Relaxed structures from a DFT study of these cases:
- cleavage on the (0001) plane of MoSe2 (P63/mmc); 2H polytype
- the (0001) surface of MoSe2 (P63/mmc); 2H polytype, cut between atomic planes 3.24 Å apart, with Se outermost on both sides

They can include metastable forms, forms that only their symmetry keeps from distorting, and reference structures, such as a clean host or a free molecule. Many lattices were held, and may come from another functional. Learned potentials proposed many of the starting structures, and made any amorphous part.

The crystal (MoSe2), relaxed in r2SCAN+rVV10 with the lattice free:
{"group": "P6_3/mmc", "cell": {"a": 3.308, "c": 13.116}, "sites": [["Mo", "2c", "1/3", "2/3", 0.25], ["Se", "4f", "1/3", "2/3", 0.6236]]}

A slab (4 Mo and 8 Se atoms), relaxed in r2SCAN+rVV10 with the first 4 atoms held:
12
Lattice="3.3077 0 0 1.6538 2.8645 0 0 0 35.5" pbc="T T F"
Mo 1.654 0.955 14.466
Se 3.308 1.91 16.124
Se 1.654 0.955 19.366
Mo 3.308 1.91 21.024
Se 1.648 0.959 6.239
Mo 3.301 1.914 7.896
Se 1.648 0.959 9.555
Se 3.308 1.91 12.808
Se 1.654 0.955 22.682
Se 3.33 1.937 25.938
Mo 1.677 0.982 27.597
Se 3.331 1.936 29.253

The crystal (MoSe2), relaxed in rev-vdW-DF2 with the lattice free:
{"group": "P6_3/mmc", "cell": {"a": 3.306, "c": 13.176}, "sites": [["Mo", "2c", "1/3", "2/3", 0.25], ["Se", "4f", "1/3", "2/3", 0.6232]]}

A slab (8 Mo and 16 Se atoms), relaxed in r2SCAN+rVV10 with the first 8 atoms held:
24
Lattice="3.3077 0 0 0 5.729 0 0 0 35.5" pbc="T T F"
Mo 1.654 0.955 14.466
Mo 0 3.819 14.466
Se 0 1.91 16.124
Se 1.654 4.774 16.124
Se 1.654 0.955 19.366
Se 0 3.819 19.366
Mo 0 1.91 21.024
Mo 1.654 4.774 21.024
Se 1.654 0.955 6.247
Se 0 3.819 6.247
Mo 0 1.91 7.904
Mo 1.654 4.774 7.904
Se 1.654 0.955 9.563
Se 0 3.819 9.563
Se 0 1.91 12.808
Se 1.654 4.774 12.808
Se 1.654 0.955 22.683
Se 0 3.819 22.683
Se 0 1.91 25.927
Se 1.654 4.774 25.927
Mo 1.654 0.955 27.587
Mo 0 3.819 27.587
Se 0 1.91 29.243
Se 1.654 4.774 29.243

A slab (8 Mo and 16 Se atoms), relaxed in r2SCAN+rVV10 with the first 8 atoms held:
24
Lattice="3.3077 0 0 0 5.729 0 0 0 35.5" pbc="T T F"
Mo 1.654 0.955 14.466
Mo 0 3.819 14.466
Se 0 1.91 16.124
Se 1.654 4.774 16.124
Se 1.654 0.955 19.366
Se 0 3.819 19.366
Mo 0 1.91 21.024
Mo 1.654 4.774 21.024
Se 3.301 0.001 6.151
Se 1.647 2.865 6.151
Mo 1.647 0.955 7.809
Mo 3.301 3.82 7.809
Se 3.301 0.001 9.466
Se 1.647 2.865 9.466
Se 0 1.91 12.809
Se 1.654 4.774 12.809
Se 1.654 0.955 22.681
Se 0 3.819 22.681
Se 0.007 -0.001 26.023
Se 1.661 2.864 26.023
Mo 0.007 1.909 27.681
Mo 1.661 4.774 27.681
Se 0.007 -0.001 29.339
Se 1.661 2.864 29.339
